* the reaction Ru(PhEt)(chd)* → Ru(cyclo[CH2CHCHCHCHCH])(PhEt)* + H* on Ru(0001), PhEt: ethylbenzene, chd: 1,3-cyclohexadiene: harmonic transition-state theory on rev-vdW-DF2 (remark: this method missed its lab check on barriers) log10 of the rate constant of the forward reaction in s⁻¹ at 200 °C 1.7, log10 of the rate constant of the forward reaction in s⁻¹ at 300 °C 3.7, log10 of the rate constant of the forward reaction in s⁻¹ at 400 °C 5.2, log10 of the reverse rate constant in s⁻¹ at 300 °C, per site at unit coverages -16.9, log₁₀ of the surface reaction probability per collision from the gas phase at 300 °C 0.0
* Ta(HCl)(NH2)Cl2* dissociation into Ta(NH2)Cl2* + HCl* on the nitrogen-terminated (10-11) surface of ε-TaN: harmonic transition-state theory on optB88-vdW//rev-vdW-DF2 (remark: the same calculation in rev-vdW-DF2 missed its lab check on barriers; a reactant or product has no intact minimum) log10 of the rate constant of the forward reaction in s⁻¹ at 200 °C 10.6, log10 of the rate constant of the forward reaction in s⁻¹ at 300 °C 11.0, log10 of the rate constant of the forward reaction in s⁻¹ at 400 °C 11.3
* the reaction CCO* → C2* + O* on W(110): harmonic transition-state theory on rev-vdW-DF2 (remark: this method missed its lab check on barriers) log10 of the rate constant of the forward reaction in s⁻¹ at 200 °C 6.6, log10 of the rate constant of the forward reaction in s⁻¹ at 300 °C 7.6, log10 of the rate constant of the forward reaction in s⁻¹ at 400 °C 8.4, log10 of the reverse rate constant in s⁻¹ at 300 °C, per site at unit coverages -12.1
* reaction MoHCp(CO)3* → MoH(CO)3* + (Cp)* on Mo(110): harmonic transition-state theory on rev-vdW-DF2 (remark: this method missed its lab check on barriers; it probably has a faster way to split; only an estimate, as no saddle converged; further bonds break past the saddle) log10 of the rate constant of the forward reaction in s⁻¹ at 200 °C -12.4, log10 of the rate constant of the forward reaction in s⁻¹ at 300 °C -8.0, log10 of the rate constant of the forward reaction in s⁻¹ at 400 °C -4.9, log10 of the reverse rate constant in s⁻¹ at 300 °C, per site at unit coverages -11.4, log₁₀ of the surface reaction probability per collision from the gas phase at 300 °C 0.0
* dissociation of adsorbed SiSiSi into adsorbed Si2 and Si on Rh(211): harmonic transition-state theory on RPBE//rev-vdW-DF2 (remark: an adsorbate's atoms are at most weakly bonded to each other; the barrier may be too low, as DFT didn't follow the whole path) log10 of the rate constant of the forward reaction in s⁻¹ at 200 °C 7.1, log10 of the rate constant of the forward reaction in s⁻¹ at 300 °C 8.1, log10 of the rate constant of the forward reaction in s⁻¹ at 400 °C 8.8, log10 of the reverse rate constant in s⁻¹ at 300 °C, per site at unit coverages 6.1
* the reaction CH3CH2CH2CH3* → CH3CH2CH2CH2* + H* on Al/Sc-terminated Al3Sc(111): harmonic transition-state theory on r²SCAN+rVV10//rev-vdW-DF2 (remark: the same calculation in rev-vdW-DF2 missed its lab check on barriers) log10 of the rate constant of the forward reaction in s⁻¹ at 200 °C -0.1, log10 of the rate constant of the forward reaction in s⁻¹ at 300 °C 2.0, log10 of the rate constant of the forward reaction in s⁻¹ at 400 °C 3.5, log10 of the reverse rate constant in s⁻¹ at 300 °C, per site at unit coverages 2.0, log₁₀ of the surface reaction probability per collision from the gas phase at 300 °C -10.2
* elementary step Ni(CH2CHCH)* + * → Ni* + CH2CHCH* on Ni(111): harmonic transition-state theory on RPBE//rev-vdW-DF2 log10 of the rate constant of the forward reaction in s⁻¹ at 200 °C 9.1, log10 of the rate constant of the forward reaction in s⁻¹ at 300 °C 9.7, log10 of the rate constant of the forward reaction in s⁻¹ at 400 °C 10.1, log10 of the reverse rate constant in s⁻¹ at 300 °C, per site at unit coverages 10.8
* the reaction Mo(NH2)I* → Mo(HI)(NH)* on Mo/N-terminated β-Mo2N(001): harmonic transition-state theory on RPBE//rev-vdW-DF2 (remark: the program warned about an electronic state; a lower path, on which other bonds change too, may exist; the barrier may be too low, as DFT didn't follow the whole path) log10 of the rate constant of the forward reaction in s⁻¹ at 200 °C -19.3, log10 of the rate constant of the forward reaction in s⁻¹ at 300 °C -13.6, log10 of the rate constant of the forward reaction in s⁻¹ at 400 °C -9.6
* HfNBr2* dissociation to HfNBr* + Br* on the HfN(100) surface exposing both Hf and N: harmonic transition-state theory on rev-vdW-DF2 (remark: this method missed its lab check on barriers; the program warned about an electronic state) log10 of the rate constant of the forward reaction in s⁻¹ at 200 °C 3.5, log10 of the rate constant of the forward reaction in s⁻¹ at 300 °C 5.1, log10 of the rate constant of the forward reaction in s⁻¹ at 400 °C 6.2, log10 of the reverse rate constant in s⁻¹ at 300 °C, per site at unit coverages 8.3
* the reaction SiF2* → SiF* + F* on Si-terminated tetragonal MoSi2(112): harmonic transition-state theory on optB88-vdW//rev-vdW-DF2 (remark: the same calculation in rev-vdW-DF2 missed its lab check on barriers; the surface itself rearranges) log10 of the rate constant of the forward reaction in s⁻¹ at 200 °C 4.9, log10 of the rate constant of the forward reaction in s⁻¹ at 300 °C 6.2, log10 of the rate constant of the forward reaction in s⁻¹ at 400 °C 7.1, log10 of the reverse rate constant in s⁻¹ at 300 °C, per site at unit coverages 5.7, log₁₀ of the surface reaction probability per collision from the gas phase at 300 °C 0.0
* SiHCl* decomposition to SiCl* + H* on the Si termination of C49-TiSi2(021) in the a < c < b cell setting: harmonic transition-state theory on r²SCAN+rVV10//rev-vdW-DF2 (remark: the same calculation in rev-vdW-DF2 missed its lab check on barriers) log10 of the rate constant of the forward reaction in s⁻¹ at 200 °C 9.9, log10 of the rate constant of the forward reaction in s⁻¹ at 300 °C 10.4, log10 of the rate constant of the forward reaction in s⁻¹ at 400 °C 10.9, log10 of the reverse rate constant in s⁻¹ at 300 °C, per site at unit coverages 5.8
* reaction Ti(N(CH3)2)3(Cp)* → Ti(N(CH3)2)3* + (Cp)* on Al-terminated Al3Ti(110): harmonic transition-state theory on r²SCAN+rVV10//rev-vdW-DF2 (remark: the same calculation in rev-vdW-DF2 missed its lab check on barriers; the barrier may be too low, as DFT didn't follow the whole path; DFT didn't follow the whole path) log10 of the rate constant of the forward reaction in s⁻¹ at 200 °C 0.9, log10 of the rate constant of the forward reaction in s⁻¹ at 300 °C 3.1, log10 of the rate constant of the forward reaction in s⁻¹ at 400 °C 4.7, log10 of the reverse rate constant in s⁻¹ at 300 °C, per site at unit coverages -6.0, log₁₀ of the surface reaction probability per collision from the gas phase at 300 °C -7.4
* reaction [CH3][N]1[SiH]2[N]([CH3])[C]12[CH3]* → cyclo[C(CH3)N(CH3)SiHN(CH3)]* on Ir(111): harmonic transition-state theory on rev-vdW-DF2 (remark: this method missed its lab check on barriers; a pose with a barely broken bond is lower; it probably has a faster way to split; further bonds break past the saddle) log10 of the rate constant of the forward reaction in s⁻¹ at 200 °C 8.9, log10 of the rate constant of the forward reaction in s⁻¹ at 300 °C 9.6, log10 of the rate constant of the forward reaction in s⁻¹ at 400 °C 10.1
* the reaction SiIOC(CH3)(CHC(CH3)(O))* → SiOC(CH3)(CHC(CH3)(O))* + I* on Si-terminated CoSi2(111): harmonic transition-state theory on r²SCAN+rVV10//rev-vdW-DF2 (remark: the same calculation in rev-vdW-DF2 missed its lab check on barriers) log10 of the rate constant of the forward reaction in s⁻¹ at 200 °C 4.7, log10 of the rate constant of the forward reaction in s⁻¹ at 300 °C 6.1, log10 of the rate constant of the forward reaction in s⁻¹ at 400 °C 7.0, log10 of the reverse rate constant in s⁻¹ at 300 °C, per site at unit coverages 4.2
* the reaction SiH4* + Cl* → SiH3* + HCl* on Co/Si-terminated CoSi(100) precovered with 8.5 Cl per nm², 1.17 nm² cell: harmonic transition-state theory on r²SCAN+rVV10//rev-vdW-DF2 (remark: the same calculation in rev-vdW-DF2 missed its lab check on clean surfaces' barriers; the surface itself rearranges; the layer rearranges into a higher form than its reference, and a lower one may exist; the barrier may be too high, as the path starts above the reactants' lowest state; the slab's lower magnetic state isn't used) log10 of the forward rate constant in s⁻¹ at 200 °C, per site at unit coverages -9.2, log10 of the forward rate constant in s⁻¹ at 300 °C, per site at unit coverages -5.8, log10 of the forward rate constant in s⁻¹ at 400 °C, per site at unit coverages -3.5
* surface reaction CH3CCHCCH_ads → CH3CCH_ads + CHC_ads on NiSi2(111), Si termination: harmonic transition-state theory on rev-vdW-DF2 (remark: this method missed its lab check on barriers) log10 of the rate constant of the forward reaction in s⁻¹ at 200 °C -6.1, log10 of the rate constant of the forward reaction in s⁻¹ at 300 °C -2.6, log10 of the rate constant of the forward reaction in s⁻¹ at 400 °C -0.1, log10 of the reverse rate constant in s⁻¹ at 300 °C, per site at unit coverages 8.2
* AlH2–N(CH3)3 bond cleavage in adsorbed AlH2(N(CH3)3), leaving AlH2* and N(CH3)3*, on the Al/Ni-terminated (110) surface of NiAl: harmonic transition-state theory on r²SCAN+rVV10//rev-vdW-DF2 (remark: the same calculation in rev-vdW-DF2 missed its lab check on barriers) log10 of the rate constant of the forward reaction in s⁻¹ at 200 °C 5.5, log10 of the rate constant of the forward reaction in s⁻¹ at 300 °C 6.9, log10 of the rate constant of the forward reaction in s⁻¹ at 400 °C 7.9, log10 of the reverse rate constant in s⁻¹ at 300 °C, per site at unit coverages 8.0
* CHOH* dissociation to COH* + H* on the NiSi(111) surface exposing both Ni and Si: harmonic transition-state theory on rev-vdW-DF2 (remark: this method missed its lab check on barriers) log10 of the rate constant of the forward reaction in s⁻¹ at 200 °C 4.3, log10 of the rate constant of the forward reaction in s⁻¹ at 300 °C 6.0, log10 of the rate constant of the forward reaction in s⁻¹ at 400 °C 7.1, log10 of the reverse rate constant in s⁻¹ at 300 °C, per site at unit coverages 6.0